First-principles data

[r²SCAN+rVV10] a free-standing (100) film of 6 cation layers cut from monoclinic (P21/c) Hf0.5Zr0.5O2, Hf and Zr in alternate planes, with 1 × (O added as a peroxide) on each face per 27 Å² cell (remark: not checked against measurements): in-plane surface stress τ in the direction of the 5.21 Å cell vector (positive in tension) = 0.51 N/m, transverse surface stress (90° to the 5.21 Å cell axis, tensile > 0) = -1.31 N/m, magnitude of the shear component of the surface stress along the 5.21 Å axis = 0.08 N/m